Computed values

r2SCAN meta-GGA predicts that Sc4MgAl3 [#123] has a shear modulus of 47.2 GPa, a Young's modulus of 117 GPa, a Poisson ratio of 0.24, a density of 2.96 g/cm³, a hydrostatic bulk modulus of 74.4 GPa and a universal anisotropy index of 4.1.
r²SCAN+rVV10 gives Ge2As2Se5 [#164] a shear modulus of 27.8 GPa, a Young's modulus of 69.2 GPa, a Poisson ratio of 0.24, a density of 5.65 g/cm³, a hydrostatic bulk modulus of 41.3 GPa and a universal anisotropy index of 0.79.